Computed values

Fe5 Ni1 in #123, -3% uniaxial strain along [001] / HSE06 (remark: not the ground state) / total magnetic moment per atom: 2.70 μB per atom
Co1 Ni1 Pd1 in #44 / GAM / total magnetic moment per atom: 0.99 μB per atom
Ag1 Cr1 Se4 in #10 / r2SCAN / total magnetic moment per atom: 0.00 μB per atom
Mn3 Mo2 Si1 in #166 / PBEsol+SOC / total magnetic moment per atom: 0.67 μB per atom
Ni2AuAg3 in P4/mmm / PBEsol / total magnetic moment per atom: 0.06 μB per atom
Sr2FeO2Cl2 in I4/mmm / PBEsol+SOC / total magnetic moment per atom: 0.51 μB per atom
B2 Co3 Gd1 in #191 / PBEsol / total magnetic moment per atom: 1.16 μB per atom; vs measured: saturation moment per atom 1.08 μB
Cs1 S2 Tb1 in #194 / rMS-RPBEl / total magnetic moment per atom: 1.50 μB per atom
LaCoNiP2 in I-4m2, -1% biaxial strain in the (001) plane / LDA / total magnetic moment per atom: 0.08 μB per atom
EuB2 in I4/mmm, on the lattice of EuC2 / PBEsol / total magnetic moment per atom: 2.16 μB per atom
F2 Fe2 O1 Pb2 S2 in #139, -3% biaxial strain in the (001) plane / PBEsol / total magnetic moment per atom: 0.72 μB per atom
Ag3 Al4 Co1 in #123 / LDA (VWN) / total magnetic moment per atom: 0.04 μB per atom
LiMnCl6 in C2/m, on the lattice of LiTcCl6 / r²SCAN+rVV10 / total magnetic moment per atom: 0.25 μB per atom
Ag1 Ca1 Co1 Ge2 in #22 / LDA / total magnetic moment per atom: 0.14 μB per atom
VPd3 in Pm-3m, +0.8% biaxial strain in the (111) plane / r²SCAN+rVV10 (remark: not the ground state; doubtful) / total magnetic moment per atom: 0.33 μB per atom
O7 Si2 V1 Zr1 in #5 / MS1 / total magnetic moment per atom: 0.27 μB per atom
Ga1 Ni6 Si1 in #123 / optB86b-vdW / total magnetic moment per atom: 0.12 μB per atom
Ge1 Mn2 Si1 Y1 in #107 / HSE06 / total magnetic moment per atom: 1.58 μB per atom
Fe5 Pd1 Pt2 in #139 / TPSS / total magnetic moment per atom: 1.90 μB per atom
Mn2FeCoHfZrSi4 in P2 / r²SCAN+rVV10 / total magnetic moment per atom: 0.82 μB per atom
In2 N1 O1 Ti6 in #225 / LDA (VWN) / total magnetic moment per atom: 0.00 μB per atom
Mo1 S8 Ti1 V2 in #25 / HSE06+D3(BJ) / total magnetic moment per atom: 0.15 μB per atom
Ca5 O6 V1 in #12, -1% uniaxial strain along [010] / MVS (remark: not the ground state) / total magnetic moment per atom: 0.25 μB per atom
Fe1 Mn1 Ni8 Pt2 in #12 / LDA / total magnetic moment per atom: 0.96 μB per atom
Ga1 Mn2 Ti1 in #225 / PBEsol (remark: doubtful) / total magnetic moment per atom: 0.73 μB per atom
Nd2 O3 in #12 / PBEsol / total magnetic moment per atom: 0.00 μB per atom
Cr1 Mn3 Ta2 in #166 / vdW-DF2 / total magnetic moment per atom: 0.47 μB per atom
Fe1 Ta5 in #123 / r²SCAN+SOC / total magnetic moment per atom: 0.10 μB per atom
Mn1 Ni1 Pt1 Sc1 in #216, on the lattice of ScMnRhPt / HSE06 / total magnetic moment per atom: 1.45 μB per atom
O6 Pb2 Ru1 Sr1 in #148 / HSE06 / total magnetic moment per atom: 0.20 μB per atom
Re3Se4Te2 in P-3m1 / N12-SX / total magnetic moment per atom: 0.33 μB per atom
CoNi3Cu2 in P3m1 / LDA / total magnetic moment per atom: 0.50 μB per atom